DFT results

Calculations on a surface F atom (bonded to Hf, and to Zr of the adsorbate; 0.8 Å below the adsorbate-free surface's top heavy atom; one of 2 alike) beside intact adsorbed ZrCl4 on F/a-HfO2 at 6.7 F atoms nm⁻² (θ = 0.84 nm⁻²) with r²SCAN ΔSCF on r²SCAN+rVV10 geometries (remark: its lab check passed, but had no case like this; one small patch, and a learned potential made the glass; the surface is metastable, as it has a lower form; a bond of the surface opens) yield a core-level F 1s binding energy (from the vacuum level of the adsorbate-free surface, calibrated to one measured line) of 691.36 eV.